rubidium potassium palladium bromide (RbKPdBr₄) in Pmmm, neutral vacant K site, simulation box of 28 atoms; GGA-PBEsol; net spin moment of the cell 0.992 μB; largest spin moment on one atom 0.114 μB
WAlO4 in C2/m, Mg substituting for W, 25% Mg; rev-vdW-DF2 (remark: doubtful); net spin moment of the cell 0.443 μB; largest spin moment on one atom 0.086 μB